Compound; Space group; Functional; Electron-phonon mass enhancement parameter λ; Average distance an electron travels between collisions at 300 K [nm]
Al1 Si1 Ti1; Cmcm; r2SCAN; 0.272; 11.79